## Ni$_{2}$PtCo$_{3}$ (space group P2/m)
optB88-vdW+SOC results
magnetic moment per atom: 1.1 Bohr magnetons per atom

## Sr$_{2}$SbI (space group R$\bar{3}$m)
GGA-PBEsol results
lowest q = 0 optical phonon frequency ν$_{opt}$ (minus sign if imaginary): 53.07 cm-1